Simulation summary

Crystal & Case & Theory & Remark & Result \\
\hline
HCN adsorbed on the N/Ti termination of TiN(100) & - & RPBE//rev-vdW-DF2 & the same calculation in rev-vdW-DF2 missed its lab check & adsorption energy (negative if bound) -0.07 eV; formation energy (against CH4(g), NH3(g) and H2(g)) 3.13 eV \\
adsorbed NH₃ on Mo(110) with preadsorbed CH₂CHCH₂ at 1.8 per nm² & 1.12 nm² surface supercell & RPBE//rev-vdW-DF2 & the same calculation in rev-vdW-DF2 missed its lab check on clean surfaces & adsorption energy (negative if bound) -0.46 eV; change in adsorption energy from the clean surface (positive if weaker) 0.21 eV \\
O₂ adsorbed on the (111) face of rhodium already covered with 1.9 cyclopentadienyl ligands per square nanometer & 1.57 nm² surface supercell & optB88-vdW//rev-vdW-DF2 & the same calculation in rev-vdW-DF2 missed its lab check on clean surfaces & adsorption energy (negative if bound) -1.99 eV \\
adsorbed CF₄ on a fluorinated α-Al₂O₃ (0001) surface carrying 15.3 bridging F atoms per nm² & coverage 0.73 × 10¹⁴ cm⁻², molecular state & r2SCAN+rVV10 & not checked against measurements & adsorption energy (negative if bound) -0.21 eV \\
ZrCl₄ on clean monoclinic HfO₂(001) & coverage 0.95 × 10¹⁴ cm⁻², molecular state & r2SCAN+rVV10 & not checked against measurements; partly dissociated, with a bond stretched by over 18%; the surface is metastable, as it has a lower form; a bond of the surface opens & adsorption energy (negative if bound) -4.40 eV \\
HfCl₄/α-cristobalite SiO₂(101), surface groups: 2.4 OSiMe3 nm⁻² + 2.4 OH nm⁻² & coverage 0.61 × 10¹⁴ cm⁻², molecular state & r2SCAN+rVV10 & not checked against measurements; distant slab atoms move, so it may depend on the cell's size; one of several forms of this termination & adsorption energy (negative if bound) -0.98 eV \\
atomic S adsorbed on Ru(0001), with a full layer of H in fcc hollows & coverage 0.99 per nm² & r2SCAN+rVV10 & not checked against measurements & adsorption energy (negative if bound) -4.34 eV \\
O2 adsorbed on bare β-Si3N4(0001) & coverage 0.67 per nm², intact & r2SCAN+rVV10 & not checked against measurements; the surface is metastable, as it has a lower form; at best metastable, as a reacted form is lower in r2SCAN+rVV10 & adsorption energy (negative if bound) -1.26 eV \\
NiCp2 adsorbed on Ni-terminated δ-Ni2Si(100) (axes b < a < c) & - & r2SCAN+rVV10//rev-vdW-DF2 & the same calculation in rev-vdW-DF2 missed its lab check & adsorption energy (negative if bound) -1.61 eV; formation energy (against Ni(s), CH4(g) and H2(g)) 12.45 eV \\
AlMe3 adsorbed on amorphous InGaZnO4 with 6.9 OH per nm² & coverage 0.86 × 10¹⁴ cm⁻², molecular state & RPA+rSE@PBEsol//r2SCAN+rVV10 & not checked against measurements; one small patch, and a learned potential made the glass; counts from the monomer, though the vapour can be largely dimers; the surface is metastable, as it has a lower form; at best metastable, as a reacted form is lower in r2SCAN+rVV10 & adsorption energy (negative if bound) -1.74 eV \\
SiH₂Cl₂/Si(100) adsorption system, bare p(2×2) substrate with buckled dimers & coverage 0.85 × 10¹⁴ cm⁻², molecular state & rev-vdW-DF2//r2SCAN+rVV10 & the same calculation in r2SCAN+rVV10 missed its lab check; at best metastable, as a reacted form is lower in r2SCAN+rVV10 & adsorption energy (negative if bound) -0.47 eV \\
WF₆ on a GaN(0001) slab with NH₂ on three out of four top Ga atoms and NH₃ on the others & coverage 0.95 × 10¹⁴ cm⁻², molecular state & r2SCAN+rVV10 & not checked against measurements; the gap nearly closes, so it's sensitive to the cell and method; the slab has an unscreened polarization field & adsorption energy (negative if bound) -0.33 eV \\
1,3-dimethylimidazol-2-ylidene adsorbed on bare W(110) & coverage 0.88 × 10¹⁴ cm⁻², molecular state & r2SCAN+rVV10 & this method missed its lab check & adsorption energy (negative if bound) -4.10 eV \\
NH₂/Ge(100) adsorption system, bare p(2×2) substrate with buckled dimers & coverage 0.78 × 10¹⁴ cm⁻², molecular state & r2SCAN+rVV10 & this method missed its lab check & adsorption energy (negative if bound) -2.76 eV \\
Al(CH₃)₂Cl(ads) on θ-CuAl₂(001) (Al-term., 8.2 Cl/nm² preadsorbed) & 1.46 nm² surface supercell & r2SCAN+rVV10//rev-vdW-DF2 & the same calculation in rev-vdW-DF2 missed its lab check on clean surfaces; the surface itself rearranges & adsorption energy (negative if bound) -0.42 eV \\
O₃ on the hydroxylated (001) facet of anatase-phase TiO₂ carrying 4.7 terminal OH groups per nm² & coverage 0.78 × 10¹⁴ cm⁻², molecular state & RPBE-D3//r2SCAN+rVV10 & not checked against measurements; the real surface's reconstruction is left out & adsorption energy (negative if bound) -0.06 eV \\